{"compound": "Tl4Ru2OCl10", "space_group": "I4/mmm", "method": "r²SCAN+rVV10", "electron density-of-states effective mass [m0]": 12, "effective conduction band density of states (300 K) [per cm³]": 1.1e+21, "ΔE to next CB (same spin) [eV]": 0.00, "hole effective mass mp* [m0]": 0.94, "density-of-states mass md* for holes [m0]": 0.97, "NV (300 K) [per cm³]": 2.4e+19}
{"compound": "CH3Br", "space_group": "No. 36", "method": "r²SCAN+rVV10", "electron density-of-states effective mass [m0]": 1.4, "effective conduction band density of states (300 K) [per cm³]": 4e+19, "energy difference between the first and second conduction bands [eV]": 0.82, "hole effective mass mp* [m0]": 3.4, "density-of-states mass md* for holes [m0]": 8.5, "NV (300 K) [per cm³]": 6.3e+20}
{"compound": "Ba3Al2As4", "space_group": "C2/c", "method": "r²SCAN+rVV10", "electron density-of-states effective mass [m0]": 1.4, "effective conduction band density of states (300 K) [per cm³]": 4.1e+19, "energy difference between the first and second conduction bands [eV]": 0.01, "hole effective mass mp* [m0]": 0.48, "density-of-states mass md* for holes [m0]": 0.75, "NV (300 K) [per cm³]": 1.6e+19}
{"compound": "Li4Hf3S8", "space_group": "No. 166", "method": "r2SCAN meta-GGA", "electron density-of-states effective mass [m0]": 1.5, "effective conduction band density of states (300 K) [per cm³]": 4.4e+19, "energy difference between the first and second conduction bands [eV]": 0.00, "hole effective mass mp* [m0]": 0.86, "density-of-states mass md* for holes [m0]": 2.0, "NV (300 K) [per cm³]": 7.2e+19}